DFT results

Crystal; Symmetry; Case; Functional; Remark; Result
hydroxylated m-HfO2(-111) slab with 2.3 singly coordinated and 2.3 bridge-bonded OH groups per nm² of surface; -; "Hf atom (in C9H24HfN3; bonded to 3 N, and to 2 O of the surface) of the adsorbed product of the step O-H* + Hf(NEtMe)4 → O-Hf(NEtMe)3* + HNEtMe, adsorbate coverage of 0.76 per nm²"; PBEsol ΔSCF on r²SCAN+rVV10 geometries; "not checked against measurements; the product may have lower forms; less sure for a transition metal in a compound"; shift in Hf 4f7/2 binding energy from that of Hf with 4 N nearest neighbours in Hf(NEtMe)4 vapour 0.46 eV
amorphous InGaZnO4; -; "In atom (bonded to 4 O and 1 H; to 4 O without the defect; 2.16 Å from the defect) at an O vacancy holding one H (charge -1; as H on metal; the missing O was bonded to 2 In and 1 Ga; nearest metals In at 1.9 Å, In at 2.5 Å, Ga at 3.1 Å, Ga at 3.7 Å and Ga at 3.8 Å)"; DFT-r2SCAN; "not checked against measurements; a learned potential made the glass; it may ionize in a larger cell; metals trap two of the electrons, and in HSE06 such forms are almost never as stable as charge +1; without the cell's charged background, about 0.2 eV higher per unit of positive charge; with the core hole its sign may differ"; "ΔEB(In 1s, initial state) with respect to the pristine-film In average 0.20 eV; In 1s binding energy shift in the initial-state approximation, relative to the same atom without the defect 0.34 eV"
gaseous MoCpH; -; name: (cyclopentadienyl)hydridomolybdenum; B2GP-PLYP-D3(BJ)//ωB97X-D3(BJ); not checked against measurements; anion VDE 1.08 eV
SiBr* → Br* + Si* on W(110); -; -; optB88-vdW//rev-vdW-DF2; not checked against measurements; ΔE_rxn (species adsorbed separately) -0.82 eV
amorphous In-Ga-Zn oxide (In:Ga:Zn = 5:1:6); -; "O atom (bonded to 4 In; 2.53 Å from the defect) at interstitial H (charge -1; as H on metal; nearest metals In at 1.9 Å, In at 2.0 Å, In at 2.2 Å, Zn at 2.9 Å and In at 3.5 Å)"; DFT-r2SCAN; "not checked against measurements; a learned potential made the glass; usually not the lowest form at this charge; includes a lasting rearrangement of the glass; without the cell's charged background, about 0.2 eV higher per unit of positive charge; with the core hole its sign may differ"; "ΔEB(O 1s, initial state) with respect to the pristine-film O average 0.03 eV; O 1s binding energy shift in the initial-state approximation, relative to the same atom without the defect 0.02 eV"
amorphous Al2O3 on an amorphous InGaZnO4 substrate; -; "O atom (bonded to 4 Al at 1.77 to 2.11 Å; 4.1 Å from the defect's centre; 4.5 Å into the amorphous Al2O3 from the interface) at an O vacancy (charge +2; 0.4 Å into the amorphous Al2O3 from the interface) in a stack"; HSE06 ΔSCF; "atoms' shifts narrowly missed their lab check; one small model of the interface; includes a wider rearrangement of the stack; atoms move off their sites"; EB(O 1s, with defect) − EB(O 1s, same atom without defect) 1.51 eV
I2* -> 2 I* on Si-terminated NbSi2(10-12); -; -; optB88-vdW//rev-vdW-DF2; not checked against measurements; ΔE_rxn (species adsorbed separately) -2.58 eV
H-terminated 4H-SiC(000-1); -; neutral As atom on Si's site, periodic cell with a 0.98 nm² cross section; rev-vdW-DF2//r²SCAN+rVV10; "r2SCAN+rVV10 missed its lab check; a state is metallic, and so sensitive to the k-mesh"; segregation energy from the sixth atomic layer to the fourth atomic layer (negative if favourable) 0.06 eV
gas-phase reaction SnMe3(NHiPr) → SnMe3(NH2) + propene; -; -; r²SCAN-D4//PBE0-D3(BJ); not checked against measurements; ΔH(298 K) of reaction 66.1 kJ mol⁻¹
Si2H6* + F* reaction yielding SiH3SiH2* + HF* on the Si-terminated (021) face of TiSi2 in the C49 structure (axis convention a < c < b); -; -; optB88-vdW//rev-vdW-DF2; not checked against measurements; ΔE_rxn (species adsorbed separately) 0.50 eV
hexagonal tantalum disilicide; P6222, hexagonal; Mo solute, Δμi ≤ 0 and vacancy E_f ≥ 0 as the only bounds on the rich limits, no limits from other compounds; optB86b-vdW on r²SCAN geometries; not checked against measurements; "activation energy for interstitial diffusion at equilibrium under Ta-rich conditions, referenced to the most stable site 5.76 eV; activation energy for interstitial diffusion at equilibrium under Si-rich conditions, referenced to the most stable site 7.13 eV"
amorphous Si3N4; -; reaction Si-N + HF → Si-F + H-N of one molecule with one Si-N bond, lowest found in a search over such bonds; PBE0-D3(BJ) on r²SCAN+rVV10 geometries; "barely checked against measurements; a learned potential made the glass; probably about 0.2 eV too low, to judge by coupled cluster on molecules; the molecule may have easier ways to react; the attacked bond doesn't fully break"; relative TS energy ΔETS (w.r.t. the gas-phase reactant and guest-free glass) -0.21 eV
2×1-reconstructed clean Si(001); -; reaction Ge (adatom) + Si (top layer) → Ge (top layer) + Si (adatom) (an adatom's exchange into the top layer), 2.36 nm² slab cell; transition-state theory on RPBE//r²SCAN+rVV10; "not checked against measurements; a bare dimer is flat rather than buckled in some state; a structure isn't fully relaxed; its electronic state is in doubt; the path was followed in a higher electronic state"; "base-10 logarithm of the barrier-crossing rate constant in s⁻¹ at 400 °C 2.8; base-10 logarithm of the barrier-crossing rate constant in s⁻¹ at 600 °C 5.1; base-10 logarithm of the barrier-crossing rate constant in s⁻¹ at 800 °C 6.5; base-10 logarithm of the barrier-crossing rate constant in s⁻¹ at 1000 °C 7.5"
bcc Mo(110) / about 7 Å of melt-quenched MoO2 / fcc Cu(111) junction; -; the lowest in energy of 3 small samples, listed from the bottom up, matched at 11:14 surface cells, strained by up to 1.7%, each crystal's close-packed rows turned from the last one's by 4°; DFT-PBEsol; "the same calculation in r2SCAN missed its lab check; a learned potential made the glass; the film has reacted with the leads"; "unrelaxed work of separation at the weakest rigid cut 1.67 J m-2; work of separation after relaxation at the weakest rigid cleavage plane 1.39 J m-2; unrelaxed Wad, lower Mo/MoO2 9.55 J m-2; unrelaxed work of separation of the MoO2/upper Cu interface 1.67 J m-2"
gas-phase reaction InH2(NEtMe) → InH(NEtMe) + H; -; -; a collision-limit estimate on ωB97M-V//PBE0-D3(BJ); not checked against measurements; "log10 k∞ (s⁻¹), upper bound, 200 °C -16.8; log10 k∞ (s⁻¹), upper bound, 300 °C -11.0; log10 k∞ (s⁻¹), upper bound, 400 °C -6.9"
bulk Ge (Fd-3m) containing Ga_Ge defects at a site fraction of 1.56% (6.8×10²⁰ cm⁻³); -; periodic dopants in the neutral charge state, undoped r2SCAN lattice vectors, spin-orbit effects omitted, bottom of the conduction band taken at L; TASK on r²SCAN geometries; not checked against measurements; Fermi level position below the valence band maximum of the undoped host at the same hole concentration with a jellium background 0.360 eV